Computed values

When the N_O-Al_Zn associate in InGaZnO4 (IGZO) (No. 10) (an ordered alloy) is calculated with r2SCAN meta-GGA, the association energy for (Al_Zn-N_O)^• from Al_Zn^• + N_O^× (energy cost of separating the pair) is -0.05 eV and the association energy for (Al_Zn-N_O)^× from Al_Zn^• + N_O′ (energy cost of separating the pair) is 0.75 eV.